Computed values

NdHoCl3 (C2/m); r2SCAN+rVV10 shifted to the HSE06 gap; long-wavelength refractive index 2.76; high-frequency dielectric constant ε∞ 7.61; index of refraction at 589 nm 2.51; optical birefringence (λ → ∞) 0.371; birefringence Δn at 589 nm 1.243; optical absorption edge at 1 μm⁻¹ (direct transitions only) 1.26 eV
Na2S2O5 (P21/c); r2SCAN + spin-orbit coupling; spin-orbit-induced spin splitting in the valence band 0.00 meV; spin-splitting coefficient αVB 0.00 eV Å; SOC-induced conduction-band spin splitting 0.00 meV; conduction-band spin-splitting coefficient α 0.00 eV Å